tetragonal Pb1 S4 Si1 [I-4, No. 82] | GGA-PBEsol | lowest optical-branch frequency at the BZ center (negative for an imaginary mode): 73.50 cm^-1
cubic tetracobalt nitride (Co$_{4}$N) [Pm-3m, No. 221] | r²SCAN (remark: without LO-TO splitting) | top zone-centre optical mode: 660 cm^-1
monoclinic Al1 Au4 [C2/m, No. 12] | GGA-PBEsol | theoretical density: 16.34 g/cm3 | nearest-neighbor distance averaged over all atoms: 2.643 angstrom | a-axis length: 9.847 angstrom | cell parameter along the b axis: 3.252 angstrom | cell length c: 6.931 angstrom | β (conventional cell): 131.8 deg; vs measured: Al1 Au4 (cubic, P4132): density = 16.2 g/cm³
rhombohedral ordered Cd$_{0.8}$Mg$_{0.2}$S$_{0.2}$Te$_{0.8}$ [R3m, No. 160] | PBEsol+D3(BJ) | m$_{e}$*: 0.08 m_0
tetragonal As1 Co2 La1 Si1 [I4mm, No. 107] | r²SCAN | formation enthalpy: -0.74 eV/atom
Nb4VCrC2N4 [Cm], +3% biaxial strain in the (100) plane, other dimensions held | PET-OMAD-S (machine-learned potential) (remark: without LO-TO splitting) | top zone-centre optical mode: 603 cm^-1
NbAgCu4 [F-43m] | optPBE-vdW | formation enthalpy: 0.12 eV/atom
cubic aluminum nitride (AlN) [F-43m, No. 216], -1% [110] uniaxial strain | evGW0@r2SCAN | theoretical bandgap: 5.18 eV; vs measured: unstrained AlN (zinc blende, F-43m): band gap = 5.34 eV (indirect)
Hf3ZrPd6Ag2 [I4mm] | SevenNet-0 (machine-learned potential) | transverse elastic wave velocity in the polycrystal: 1.539 km s⁻¹ | θ$_{D}$ from the mean sound velocity: 199.4 K
Sn3Ge2Si3 [P3m1] | r2SCAN+rVV10 | formation enthalpy: 0.18 eV/atom
rhombohedral ordered AlSe$_{0.5}$S$_{0.5}$ [R3m, No. 160] | GGA-PBEsol | V/N: 19.2 Å³/atom
Sr2ScSbO6 [I4/m] | TASK | m$_{e}$*: 0.56 m_0